formula	case	theory	remark	apparent activation energy relative to the separated reactants [eV]	activation energy from the adsorbed state [eV]	ΔE, separated reactants → adsorbed products [eV]	reaction energy to the fully separated products, referenced to the separated reactants [eV]
amorphous SiO₂ surface with an OH density of 4.1 nm⁻²	reaction O-[C4H12NSi]* + Hf(NEtMe)4 → O-Hf(NEtMe)3* + [C4H12NSi]NEtMe (Hf(NEtMe)4 = tetrakis(ethylmethylamido)hafnium) at a full inhibitor layer of bis(dimethylamino)dimethylsilane (bound by SiMe2(NMe2)2 + H* → SiC4H12N* + C2H7N; 2.1 per nm²), less one molecule per cell,, simulation cell cross-section 1.45 nm²	rev-vdW-DF2//r2SCAN+rVV10	not checked against measurements; one patch of a glass that a learned potential made; the reference layer relaxed to a lower form; the slab has a lower form	1.30	2.15	-0.41	0.01